Calculated properties

Compound  Theory  Remark  Nearest-neighbor Al distance at the saddle point of the minimum-barrier hop [angstrom]  Saddle-point height over the outermost atom of the clean surface, lowest-energy hopping path [angstrom]  Adatom spin moment magnitude (Hirshfeld) at the lowest-barrier hopping saddle point [μ_B]
a single W adatom on Al(111) with Zn in a quarter of its top layer  r²SCAN+rVV10  a lower site may have been missed; functionals disagree on its spin; the added element's arrangement is assumed  2.52  1.90  2.92